DFT results

Th3IrAs2 in #129 was studied in r2SCAN meta-GGA, where its average volume per atom equals 26.6 Å3/atom.
Within r2SCAN meta-GGA, AlTaO4 (aluminum orthotantalate) in #109 is found to have a G of 129 GPa and a modulus of elasticity of 328 GPa.
NaCo2CrS4 in P3m1 was studied in r2SCAN meta-GGA, where its enthalpy of formation equals -0.87 eV atom⁻¹.
Y3MgH4 in #123 (species: H2) was studied in r2SCAN meta-GGA, where its H2 release energy equals 2.40 eV per molecule and its weight fraction released as H2 in the first step equals 1.37 %.
K2Ta3Se9 in #38 was studied in r2SCAN meta-GGA, where its enthalpy of formation equals -0.95 eV atom⁻¹.
Na2MgI4 in #62 was studied in r2SCAN meta-GGA, where its theoretical density equals 3.52 g/cm^3, its energy relative to competing phases equals 15 meV atom⁻¹ and its cohesive energy equals 2.63 eV atom⁻¹.
LiPbBr3 in #62 (gap: HSE06, wavelength: 589, thickness: 500) was studied in HSE06, changed by as much as spin-orbit coupling changes PBE's, where its calculated band gap in the presence of spin-orbit coupling equals 3.45 eV.
SbOF (antimony(III) oxide fluoride) in #29 was studied in HSE06+D3, where its magnetic moment equals 0.00 μ_B/atom.
CrSiO3(OH) in #6 was studied in r2SCAN+U, where its highest magnetic moment on any atom equals 2.36 Bohr magnetons, its Js equals 0.00 T and its magnetic energy difference ΔE = E_other − EFM (lowest-energy other order) equals -101 meV per magnetic atom.
NaMn4AsSe3 in #99 was studied in r2SCAN+rVV10, where its magnetic moment equals 0.00 μ_B/atom.
stannite CZSiS was studied in HSE06 hybrid DFT, where its calculated direct band gap equals 2.55 eV. When Cu2ZnSiS4 (wurtz-stannite, Pmn21) is measured, the smallest direct gap is 3.32 eV (300 K).
Within r2SCAN+rVV10, BaCrBr4 in I4/mcm is found to have a highest magnetic moment on any atom of 3.53 Bohr magnetons, a Js of 0.00 T and a magnetic energy difference ΔE = E_other − EFM (lowest-energy other order) of -7 meV per magnetic atom.
Within r2SCAN meta-GGA, Na2CuFe2O6 in P1 is found to have an average volume per atom of 11.0 Å3/atom.
FePO4 (ferric orthophosphate) in #82 (start: HSE06) was studied in G0W0 from HSE06, where its G₀W₀(HSE06) fundamental gap equals 6.53 eV, its smallest same-spin direct gap from G0W0 on top of HSE06 equals 6.57 eV, its spin splitting of the conduction band edge (HSE06+G0W0) equals 0.00 eV and its VBM spin splitting (G0W0, HSE06 starting point) equals 0.00 eV.
SrPt2Ge in #63 was studied in GGA-PBE, where its theoretical density equals 10.63 g/cm^3, its cohesive energy equals 4.80 eV atom⁻¹ and its DOS at EF equals 0.45 per eV per atom.
Within r2SCANh, La4Ti3O9S3 in #129 is found to have an enthalpy of formation of -3.32 eV atom⁻¹.
BaGd2O4 in #227 was studied in r2SCAN meta-GGA, where its enthalpy of formation equals -3.45 eV atom⁻¹.
Ca3MnO4 in #36 was studied in r2SCAN+rVV10, where its G equals 45 GPa and its modulus of elasticity equals 120 GPa.
Within r2SCAN meta-GGA, RbPaS3 in #63 is found to have a calculated bandgap energy of 1.77 eV.
KAuCl2 in I4/mcm was studied in r2SCAN meta-GGA, where its average volume per atom equals 28.1 Å3/atom.
Cu3TeS3Br in #160 was studied in r2SCAN+rVV10, where its average volume per atom equals 20.2 Å3/atom.
NaTl2CrCl6 in #164 was studied in r2SCAN+rVV10, where its magnetic moment equals 0.00 μ_B/atom.
Within GGA-PBE, K2LiGaP2 in #72 is found to have an average volume per atom of 23.7 Å3/atom.
Ba4SnI5 in #12 was studied in r2SCAN+rVV10, where its first-step mass loss due to I release equals 9.7 %.
Within GGA-PBEsol, CaNiSn in #129 is found to have a magnetic moment of 0.00 μ_B/atom.
Within r2SCAN meta-GGA, YNiSi in #129 is found to have a theoretical density of 5.50 g/cm^3, an energy relative to competing phases of 33 meV atom⁻¹, a cohesive energy of 5.29 eV atom⁻¹ and a DOS at EF of 0.90 per eV per atom.
MgAlCrO4 in #74 was studied in r2SCAN+U, where its highest magnetic moment on any atom equals 2.44 Bohr magnetons, its Js equals 0.00 T and its magnetic energy difference ΔE = E_other − EFM (lowest-energy other order) equals -16 meV per magnetic atom.
K2CuTaS4 in #70 was studied in r2SCAN+rVV10, where its theoretical density equals 3.65 g/cm^3, its energy relative to competing phases equals -5 meV atom⁻¹ and its cohesive energy equals 4.57 eV atom⁻¹.
RbCrO2 in #166 was studied in r2SCAN+rVV10, where its calculated direct band gap equals 2.50 eV.
GdPtCu3Zn in R3m was studied in r2SCAN+rVV10, where its theoretical density equals 11.57 g/cm^3, its energy relative to competing phases equals 42 meV atom⁻¹, its cohesive energy equals 4.53 eV atom⁻¹ and its DOS at EF equals 0.29 per eV per atom.
LiMgPdSn in F-43m was studied in GGA-PBE, where its bulk modulus equals 74 GPa.
Zr3Ni4Sb2As2 in I-42m was studied in r2SCAN meta-GGA, where its theoretical density equals 7.22 g/cm^3, its energy relative to competing phases equals 49 meV atom⁻¹ and its cohesive energy equals 4.98 eV atom⁻¹.